Calculated properties

Formula  Space group  Case  Theory  Remark  Result  measured
NaCl-type InSe  -  biaxially strained by +1.5% in the (001) plane  PBEsol+SOC  doubtful: the k-mesh, or the interpolation on it, may be too coarse  volume per atom 24.9 Å³/atom  -
Cs2PdH6  #225  -  PET-OMAD-S (machine-learned potential)  -  isotropic aggregate VP 2.365 km s⁻¹; polycrystalline transverse sound velocity 1.239 km s⁻¹; Debye temperature derived from elastic moduli 153.8 K  -
GeO2  #225  -  SCAN+rVV10  -  formation enthalpy -1.19 eV/atom  GeO2 (phase not stated): formation enthalpy = -538 kJ/mol (298 K)
Be2MgHgSe4  I-4  on the lattice of Be2CdHgSe4  SOGGA11-X  -  calculated band gap Eg 4.27 eV  -